cubic double perovskite Ba2TmTaO6
functional: DFT (PBE)
E_f: -3.2 eV atom⁻¹

Y3Pt4Al7 (space group #71)
functional: DFT (r2SCAN)
E_f: -1.0 eV atom⁻¹

VCrGeC (space group #186), no spin
functional: DFT (r2SCAN)
E_f: -0.2 eV atom⁻¹

ZnCN2 (space group #43)
functional: r²SCAN+rVV10
E_f: -0.1 eV atom⁻¹

Mg2ZnP2 (space group #164)
functional: r²SCAN+rVV10
E_f: -0.6 eV atom⁻¹

TiIrP (space group Pnma)
functional: DFT (r2SCAN)
E_f: -1.1 eV atom⁻¹

CsCr2F6 (space group #5)
functional: r²SCAN+U
E_f: -2.9 eV atom⁻¹

BaRe2P2 (space group I4/mmm)
functional: DFT (r2SCAN)
E_f: -0.6 eV atom⁻¹

Na5InS4 (space group #122)
functional: DFT (r2SCAN)
E_f: -1.1 eV atom⁻¹

RhPdAs (space group #129)
functional: r²SCAN+rVV10
E_f: -0.5 eV atom⁻¹

Fe2O3 (space group #163)
functional: r²SCAN+U
E_f: -1.6 eV atom⁻¹
measured: Fe2O3 (haematite, R-3c): formation enthalpy -824.2 kJ/mol (298.15 K)

LaTa3WO12 (space group #6)
functional: DFT (r2SCAN)
E_f: -3.0 eV atom⁻¹

ScHf2NbAu2 (space group #123)
functional: DFT (r2SCAN)
E_f: -0.5 eV atom⁻¹

KCaBi (space group #129)
functional: HSEsol
E_f: -0.8 eV atom⁻¹

GdBi2O4Br (space group #123)
functional: DFT (r2SCAN)
E_f: -2.1 eV atom⁻¹

V5B4S4 (space group #44)
functional: DFT (PBE)
E_f: -0.8 eV atom⁻¹